First-principles data

AuBe (space group P213), (001) surface, 11.6 Å film
functional: DFT-PBEsol
work function φ: 4.81 eV

GeSi4C (space group Imm2)
functional: PET-OMat-S (machine-learned potential)
θ_D from the mean sound velocity: 577.8 K

FeCu (space group P4/mmm)
functional: DFT-PBE
lowest Γ-point phonon frequency excluding acoustic modes (imaginary reported as negative): 199.7 cm-1

chalcostibite CuSbS2, (100) facet, 9.2 Å thick
functional: r²SCAN+D3(BJ)
E_vac − E_CBM: 4.21 eV
experiment: CuSbS2 (Pnma): electron affinity = 3.43 eV (XPS)

K2AgTaS4 (space group Fddd), (010) surface, 13.5 Å film
functional: DFT-PBE
ionisation energy: 5.03 eV

InGaS2 (space group R3m)
functional: vdW-DF
harmonic mean of the directional hole effective masses: 0.344 m0
G_VRH: 12.77 GPa
Young's modulus (Voigt–Reuss–Hill average): 32.23 GPa
c11: 71.38 GPa
c12: 19.35 GPa

NbSe2 (space group P63/mmc), sheet, 3 layers
functional: DFT (LDA)
density of states N(E) averaged over approximately E_F ± 0.2 eV: 0.904 states/eV per atom

frohbergite (FeTe2), (010) facet, 6.2 Å thick
functional: DFT-PBE
remark: doubtful: it includes the strain energy of another functional's geometry
surface energy γ: 0.80 J m⁻²

NaLiAu2Ge2 (space group Imm2), neutral lithium on the sodium site, 24-atom supercell, referenced to the pure elements
functional: DFT-PBE
remark: doubtful: it includes the strain energy of another functional's geometry
defect formation enthalpy ΔH_f: -0.40 eV

Ta2NbVO10 (space group Pm)
functional: DFT-PBE
harmonic mean of the directional hole effective masses: 2.415 m0

MgO (space group I4/mmm), neutral O vacancy, under -1.2% of biaxial strain in the (001) plane, 32-atom cell, Mg-rich
functional: DFT-PBE
defect formation enthalpy ΔH_f: 1.27 eV

TiRuO4 (space group Cmmm), (010) facet, 13.3 Å thick
functional: hybrid DFT (HSE06)
net spin moment: 0.33 μB/atom

HfSnSe2Te2 (space group Pm)
functional: PBE+D3(BJ)
cell parameter a: 6.454 angstrom
unit-cell edge length b: 3.803 angstrom
lattice parameter c: 6.942 angstrom
ρ_calc: 6.923 g cm⁻³
average nearest-neighbor distance: 2.745 angstrom
β angle of the conventional unit cell: 90.55 °

MnNiF4 (space group Cmmm), neutral Ni vacancy, 24-atom cell
functional: WC
net spin magnetic moment per cell: 12 μ_B
maximum site-projected spin moment: 4.119 μ_B

CdZn5O6 (space group P3m1), In substituting for Zn (site 2 of 5), 20% In
functional: DFT-PBE
remark: doubtful
net spin magnetic moment per cell: 0.188 μ_B
maximum site-projected spin moment: 0.047 μ_B

Zr3Si3N8 (space group R3), C substituting for N (next to 3 Si), 1 in 16
functional: PBE0@PBE
remark: doubtful
calculated maximum gap around the Fermi energy: 2.709 eV

Zr2InC MAX phase (space group P63/mmc), neutral native carbon interstitial, 32-atom supercell, referenced to the pure elements
functional: PET-OMat-S (machine-learned potential)
defect formation enthalpy ΔH_f: 1.91 eV

InScN2 (space group P3m1), (11-20) facet, 7.1 Å thick
functional: DFT-PBEsol
ionisation energy: 4.65 eV

ZnCd3O4 (space group P-43m)
functional: DFT-PBE
θ_D from the mean sound velocity: 253.3 K

TaTiSe4 (space group P-6m2), neutral titanium on the tantalum site, 24 atoms per supercell
functional: DFT (r2SCAN)
density of states N(E) averaged over approximately E_F ± 0.4 eV: 0.475 states/eV per atom

cotunnite-type CaH2, (010) facet, 5.3 Å thick
functional: SCAN
ionisation energy: 4.53 eV

CuRu3 (space group Pm-3m), (111) surface, 4.3 Å film
functional: DFT (r2SCAN)
net spin moment: 0.41 μB/atom

Mo2S3Se (space group P-3m1), neutral Se-on-S antisite (site 2 of 3), 36-atom cell, from the pure elements
functional: DFT-PBE
remark: doubtful: it includes the strain energy of another functional's geometry
defect formation enthalpy ΔH_f: 0.56 eV

tetragonal GeAs, (100) facet, 13.1 Å thick
functional: DFT-PBE
work function φ: 4.78 eV

Hf4C3N (space group Pm-3m), substitutional yttrium on the hafnium site (next to 4 C and 2 N), 6.25% Y doping
functional: DFT (r2SCAN)
cell parameter a: 4.626 angstrom
mean dopant–neighbour distance over the 6 closest atoms: 2.389 angstrom
per-atom volume change ΔV/V_0: 1.537 %

InS (space group Pnnm), (010) facet, 10.7 Å thick
functional: PBE+D3
work function φ: 4.25 eV

HfWCN (space group P3m1)
functional: DFT (r2SCAN)
density of states N(E) averaged over approximately E_F ± 0.4 eV: 0.361 states/eV per atom

gamma TiAl, (110) facet, 12.0 Å thick
functional: DFT-PBEsol
surface energy γ: 1.81 J m⁻²

MoRu3 (space group P63/mmc), (0001) facet, 6.5 Å thick
functional: DFT-PBE
density of states N(E) averaged over approximately E_F ± 0.2 eV: 1.053 states/eV per atom

SnGe3 (space group C2/m), (001) facet, 7.2 Å layer with hydrogen surface passivation
functional: PBE+D3(BJ)
E_vac − E_CBM: 3.81 eV

Zn2HfSnO6 (space group P21/c)
functional: DFT-PBEsol
average volume per atom: 11.1 Å3/atom

Sb4Se5S, freestanding sheet
functional: DFT-PBEsol
calculated E_gap: 0.97 eV